Calculated properties

Within rev-vdW-DF2, ZrSnSe₂Te₂ [P3̄m1] (-1.5% (0001) biaxial strain) is found to have a volume of 28.2 Å³/atom.

Within HISS, the yttrium scandium niobium carbide YScNb₃C₄ [Cm] (-1.2% (001) biaxial strain) is found to have a calculated band gap of 0.00 eV.

Within MACE-MPA-0 (machine-learned potential), ordered Ba₀.₅Ca₁.₅Pd₃Cu [R3m] is found to have a volume of 19.6 Å³/atom.

InAlSb2 [R3m] was studied in rev-vdW-DF2, where its volume equals 33.2 Å³/atom.

intermetallic FePtPdCu [I4̄m2] was studied in EAM (force field) (remark: without LO-TO splitting), where its highest zone-center phonon equals 248 cm-1.

Within PET-MAD-S 1.6 (machine-learned potential), Ta₂TiGe₃C₆ [P3m1] is found to have a bulk modulus of 179 GPa.

CS₂ [Pnma] (P = 2 GPa) was studied in LDA, where its calculated band gap equals 1.84 eV.

NdGa2Sb [P4/mmm] was studied in r2SCAN+SOC, where its density of states within about 0.2 eV of the Fermi level equals 0.825 states/eV per atom, its largest spin moment on one atom equals 2.790 μB and its largest orbital moment on one atom, in size equals 0.693 μB.

CaLaZn [I4mm] (+0.8% uniaxial strain along [100]) was studied in r2SCAN, where its lattice constant c equals 13.65 Å, its density equals 4.391 g/cm³, its mean distance to the nearest neighbour equals 3.176 Å, its shortest distance from Zn to its first shell of neighbours equals 3.173 Å, its longest distance from Zn to its first shell of neighbours equals 3.182 Å and its mean transverse strain equals -0.191 %.

Within HSE06, the tantalum tin platinum sulfide TaSn₂PtS₈ [P3m1] (remark: doubtful: it includes the strain energy of another functional's geometry) is found to have a formation energy of -0.55 eV/atom.

intermetallic V₂FeIr₉ [P4/mmm] was studied in SevenNet-0 (machine-learned potential) (remark: not the ground state), where its formation energy equals -0.32 eV/atom.

Within r2SCAN, intermetallic TiAg₂Al [Fm3̄m] (constrained to the TiCu₂Al lattice) is found to have an elastic constant C44 of 157.3 GPa and a Poisson's ratio (Hill average) of 0.403.

intermetallic Ca₅Pb₄Al [P4/mmm] was studied in PBEsol, where its lowest optical phonon at the zone centre (negative if imaginary) equals 30.09 cm⁻¹.

the cadmium selenide CdSe [P6₃/mmc] (C2/m symmetry prior to optimization) was studied in rev-vdW-DF2, where its shear modulus (Hill average) equals 12.56 GPa, its Young's modulus (Hill average) equals 34.81 GPa, its elastic constant C11 equals 74.66 GPa, its elastic constant C12 equals 59.15 GPa, its elastic constant C13 equals 32.22 GPa and its elastic constant C33 equals 67.65 GPa. Experimentally, CdSe (P63mc) has a shear modulus of 15.3 GPa and a Young's modulus of 42 GPa.

RuPd2NiSi4 [Pm] was studied in PBEsol, where its volume equals 13.5 Å³/atom.

Within HSE06, the scandium gallium aluminum nitride Sc₃Ga₂Al₂N₇ [R3m] is found to have a density of 5.131 g/cm³, a mean distance to the nearest neighbour of 2.127 Å, a lattice constant a of 3.039 Å, a lattice constant c of 51.74 Å and a mean distance from the Ga site to its 6 nearest neighbours of 2.130 Å.

Within PBEsol, intermetallic Fe₃Co₂Al₃ [R3m] is found to have a formation energy of -0.37 eV/atom.

Within mBEEF, the indium oxide In₂O₃ [P6₃mc] (P = 12 GPa) is found to have a calculated band gap of 0.00 eV. Experimentally, In2O3 (cubic, Ia-3) at ambient pressure has a band gap of 2.6 eV (indirect, forbidden).

Sn₃GeSi₁₀ [R3m] was studied in r2SCAN, where its calculated smallest direct gap equals 0.337 eV.

Within HSE06, the molybdenum arsenide MoAs [Cmcm] is found to have a volume of 15.5 Å³/atom.

the strontium hafnium oxide SrHfO₃ [Cmcm] ([100] axis strained uniaxially by +1%) was studied in r2SCAN, where its hole mass (harmonic mean over directions) equals 2.410 m_e, its energy relative to the unstrained cell equals 0.436 meV/atom and its uniaxial stress, positive in tension equals 0.800 GPa.

Within HSE06, the cadmium arsenide CdAs₂ [I4₁22] (+2% (110) biaxial strain) is found to have a calculated band gap of 0.77 eV. As measured, unstrained CdAs2 (I4122) has a band gap of 1.0 eV (298 K).

Ca3GeO5 [P-43m] (-1% biaxial strain in the (001) plane) was studied in PBEsol, where its energy relative to the unstrained cell equals 0.899 meV/atom and its mean in-plane stress, positive in tension equals -0.908 GPa.

TiMnCoSn [F-43m] was studied in r2SCAN+rVV10, where its calculated band gap equals 0.17 eV.